* tetragonal BaPtGe3 (I4mm), point defect Bi_Ge (5-fold site), 1-in-15 replacement: r²SCAN+SOC electronic density of states near the Fermi level (within about 0.4 eV) 0.317 states/eV per atom
* TiVNi2Ge4 (I4/mmm): PBEsol electronic density of states near the Fermi level (within about 0.4 eV) 0.711 states/eV per atom
* orthorhombic VAu4 (Fmmm), point defect Va_Au⁰ (next to 12 Au), calculated in a cell of 30 atoms: r²SCAN electronic density of states near the Fermi level (within about 0.4 eV) 0.476 states/eV per atom, net spin magnetization integrated over the cell 0.052 μB, maximum spin magnetic moment on a single atom 2.119 μB
* tetragonal Mn2Co5Ni (I4/mmm), vanadium on the Mn site, 1-in-8 replacement: r²SCAN (remark: doubtful) electronic density of states near the Fermi level (within about 0.4 eV) 0.789 states/eV per atom, degree of spin polarisation around EF -52.03 %, net spin magnetization integrated over the cell 59.5 μB, maximum spin magnetic moment on a single atom 3.533 μB
* theta-Al2Cu, point defect Ni_Al, 25% Ni doping: LDA electronic density of states near the Fermi level (within about 0.4 eV) 0.406 states/eV per atom
* rhombohedral Pd5In (R32), point defect B_i⁰, calculated in a cell of 24 atoms: r²SCAN electronic density of states near the Fermi level (within about 0.4 eV) 0.564 states/eV per atom
* rhombohedral Ni2CuAl5 (R3m): HISS electronic density of states near the Fermi level (within about 0.4 eV) 0.281 states/eV per atom
* orthorhombic La2Ni4GeP3 (Cmm2), point defect As_P (site 3 of 3), 1-in-9 replacement: GAM electronic density of states near the Fermi level (within about 0.4 eV) 0.555 states/eV per atom